| formula | symmetry | system | method | remark | result |
|---|---|---|---|---|---|
| CaF6Sn | P312 | under 8 GPa pressure | v2-sregTM | - | calculated band gap 6.07 eV |
| AlPt2Ta | Pmm2 | - | HSE06 | doubtful: it includes the strain energy of another functional's geometry | formation energy -0.88 eV per atom |
| NiRu2W | P4/mmm | -1% uniaxial deformation along [001] | WC | - | calculated band gap 0.00 eV |
| In5P4As | I-4m2 | - | GFN1-xTB (tight binding) | - | shear modulus (Hill average) 22.87 GPa; Young's modulus (Hill average) 61.36 GPa; elastic constant C11 100.8 GPa; elastic constant C12 38.96 GPa; elastic constant C13 53.73 GPa; elastic constant C33 85.65 GPa |
| Al2BP3 | I-4m2 | shear strain of +2.25% between the [001] and [110] directions | r²SCAN | without LO-TO splitting | highest zone-center phonon 650 cm⁻¹ |
| Al2Co3Si | P4/mmm | - | PBEsol | - | lowest optical phonon at the zone centre (negative if imaginary) 153.8 cm⁻¹ |
| FH2K2Rb | I4/mmm | +1.5% (001) biaxial strain | PBEsol | - | energy relative to the unstrained cell 1.352 meV/atom; mean in-plane stress, positive in tension 0.633 GPa |
| F6TiZn | Fm-3m | +3% (001) biaxial strain, out-of-plane dimension fixed | r2SCAN50 | - | calculated band gap 10.88 eV |
| Ag4InTe8Y3 | C2/m | - | MACE-MPA-0 (machine-learned potential) | doubtful; without LO-TO splitting | highest zone-center phonon 200 cm⁻¹ |
| AgAsCl6Cs | C2 | +1% uniaxial deformation along [001] | WC | doubtful: the average over energy may be far from the value at the Fermi level itself, and can even change the other way | density of states within about 0.2 eV of the Fermi level 0.581 states/eV per atom |
| Ge3NbTi2 | P-6m2 | - | r²SCAN | - | volume 16.4 Å³ per atom |
| TlBiF4 | R-3m | - | r²SCAN | doubtful | hole mass (harmonic mean over directions) 4.479 m_e |
| Bi2MgNi2Y | P-3m1 | - | PET-OMat-S (machine-learned potential) | - | volume 20.5 Å³ per atom |
| N2NiSi4Sr2Zn3 | C222 | - | rVV10 | doubtful: it includes the strain energy of another functional's geometry | energy of mixing from SrNi2Si2N and SrZn2Si2N in the I4/mmm structure -6.953 meV/atom |
| CuNi5 | P4/mmm | - | r²SCAN | - | formation energy 0.02 eV per atom |
| ordered NaMgP0.5Sb0.5 | P4mm | - | vdW-DF-C09 | - | volume 24.2 Å³ per atom |
| Cu3In | I4/mmm | - | HSE06 | - | calculated band gap 0.00 eV |
| AsITe | P3m1 | - | r2SCAN+D3(BJ) | - | lattice constant a 4.043 Å; lattice constant c 6.759 Å; density 5.717 g/cm³; mean distance to the nearest neighbour 2.877 Å |
| CoMn3 | Pm-3m | - | r2SCAN+rVV10 | doubtful | volume 10.2 Å³ per atom |
| InNSc2 | R-3m | - | r²SCAN | - | resistivity times mean free path, ρλ (in the basal plane) 10.55 10⁻¹⁶ Ω m²; resistivity times mean free path, ρλ (along c) 27.11 10⁻¹⁶ Ω m² |
| Hg2Cd3S4Se | R3m | +3% biaxial strain in the (0001) plane, other dimensions held | PET-OMat-S (machine-learned potential) | - | lowest optical phonon at the zone centre (negative if imaginary) 23.13 cm⁻¹ |
| Ba2F2OSe2V2 | I4/mmm | - | PBEsol | not the ground state; doubtful: it relaxed to a cell whose proportions differ from the given one's by over 8% | formation energy -2.27 eV per atom |
| BeZnSeTe | R3m | - | PBEsol | - | lowest optical phonon at the zone centre (negative if imaginary) 35.92 cm⁻¹ |
| GaNbO4 | I-4 | - | r²SCAN | - | shear modulus (Hill average) 13.97 GPa; Young's modulus (Hill average) 34.85 GPa; elastic constant C11 47.92 GPa; elastic constant C12 -1.51 GPa; elastic constant C13 18.23 GPa |
| HfPtS8Sn2 | C2/m | +1.5% (100) biaxial strain | PBEsol | - | lowest optical phonon at the zone centre (negative if imaginary) -63.81 cm⁻¹ |
| Al4GeHfO10 | Amm2 | at 5 GPa | HSE06 | - | longest distance from Al to its first shell of neighbours 2.156 Å; change in volume -2.389 % |
| AgO | P42/mmc | - | vdW-DF | without LO-TO splitting | highest zone-center phonon 417 cm⁻¹ |
| AgAu5Sn2 | I4/mmm | - | PBEsol | - | lowest optical phonon at the zone centre (negative if imaginary) 34.01 cm⁻¹ |
| As4In2SnZn | I-42m | - | HSE06 | - | calculated smallest direct gap 0.502 eV |
| ordered Zn0.5Mg0.5Se0.25Te0.75 | R3m | +2% uniaxial deformation along [11-20] | PBEsol | - | lowest optical phonon at the zone centre (negative if imaginary) 28.18 cm⁻¹ |
| Al2As7In5 | R3m | - | PET-OMat-S (machine-learned potential) | - | bulk modulus 53 GPa |
| Ba2O6RuTa | Fm-3m | - | r²SCAN | - | magnetic moment 0.10 μB per atom |